Calculated properties

[r²SCAN] Sr2Mn2Co4Ni4Be3Si3As4 (I4/mmm): formation energy per atom = -0.62 eV/atom
[r2SCAN+U] CuAl2O4 (I4_1/amd): formation energy per atom = -2.62 eV/atom; vs lab value: CuAl2O4 (Fd-3m): formation enthalpy -2.6984 eV/atom (298 K)
[PBEsol] Mn8AsSe7 (P-6m2): formation energy per atom = -0.29 eV/atom
[r²SCAN] Ba2GaSe3 (Pma2): formation energy per atom = -1.81 eV/atom
[r²SCAN] Zr2Ge3 (C222_1): formation energy per atom = -0.67 eV/atom
[r²SCAN] Y2GaP (Cmcm): formation energy per atom = -1.31 eV/atom
[HSE06] Ag4O(SeO4) (I-4): formation energy per atom = -0.32 eV/atom
[r²SCAN] In2WO6 (C2/c), spin-paired calculation: formation energy per atom = -2.04 eV/atom
[r²SCAN] Y4Co19Ir (P-6m2): formation energy per atom = -0.10 eV/atom
[r2SCAN+U] Cu7ZnO6 (C2/m): formation energy per atom = -0.79 eV/atom
[r²SCAN] BaZrNbSe5 (P-6): formation energy per atom = -1.30 eV/atom
[r²SCAN] TaRu16Si15 (P4/mmm): formation energy per atom = -0.62 eV/atom
[r2SCAN+rVV10] ZrMo2O8 (C2/m): formation energy per atom = -2.55 eV/atom
[r²SCAN] ScNi2Al2Si (P-62m): formation energy per atom = -0.67 eV/atom
[r²SCAN] Pd3Ge2O5 (P321): formation energy per atom = -0.87 eV/atom
[r2SCAN+rVV10] Ba5Sb4 (Cmce): formation energy per atom = -1.32 eV/atom